First-principles data

r²SCAN+rVV10 predicts that K2PbSnBr6 in R3 has a field gradient Vzz (Pb) of 1.11 ×10²¹ V/m², a field gradient's asymmetry (Pb) of 0.00, a field gradient Vzz (Sn) of 0.145 ×10²¹ V/m² and a field gradient's asymmetry (Sn) of 0.00.
r²SCAN predicts that Tm4(Te4O10)(SO4)4 in P-1 has a nearest neighbours (S–O) of 1.47 Å, a nearest neighbours (Te–O) of 1.81 Å and a nearest neighbours (Tm–O) of 2.09 Å.